YSF (P4/nmm): calculated and measured properties

### Lattice constant a
| source | value | notes |
|---|---|---|
| HSE06 | 4.4 Å | calculated |
| lab | 3.77 Å | α (PbFCl type), X-ray powder diffraction |

### Density
| source | value | notes |
|---|---|---|
| HSE06 | 4.011 g/cm³ | calculated |
| lab | 4.79 g/cm³ | tetragonal PbFCl type, X-ray density |

### Lattice constant c
| source | value | notes |
|---|---|---|
| HSE06 | 5.986 Å | calculated |
| lab | 6.8 Å | α (PbFCl type), X-ray powder diffraction |